* VPd3/InGaP2(001): r²SCAN interfacial energy γ 0.01 J/m^2
* film of P-3m1 PtSe2(0001) on F-43m BAs(110): r²SCAN+rVV10 shortest nearest-neighbor distance across the interface 2.14 Å, potential step due to the interface dipole 0.00 eV
* Sm0.9Ti0.1O1.33N0.15 on 4H-SiC: r²SCAN with hybrid band edges (remark: a learned potential made the glass; 4f levels left out) valence-band offset ΔE_v (hole barrier) 1.15 eV
* Fd-3m Si(100) on a P4/nmm BiOF(001) substrate: r²SCAN+rVV10 with HSE06 band edges valence band step from BiOF to Si 3.78 eV